Simulation summary

According to r2SCAN+rVV10, a (0 1 0)-oriented Pd$_6$Ag$_5$Bi surface (space group Cmmm) (6.2 Å slab) has a surface energy of 1.6 J/m². At the DFT-r2SCAN level, a (1 1 0)-oriented WRh surface (space group P4/mmm) (9.7 Å slab) shows a surface energy of 3.3 J/m². According to DFT-r2SCAN, a (0 0 1)-oriented Au$_5$Zn$_2$Al$_2$ surface (space group C2/m) (5.2 Å slab) has a surface energy of 0.6 J/m². At the DFT-PBEsol level, the (010) surface of InAl2Sb3 (space group Imm2) (13.3 Å film) shows a surface energy of 0.6 J/m².